r2SCAN+U shifted to the HSE06 gap predicts that Ba2CrO4 (space group Pnma) has a refractive index along the a axis at 589 nm of 2.04, a b-axis refractive index at 589 nm of 1.98 and an index of refraction for c-polarized light (589 nm) of 1.95.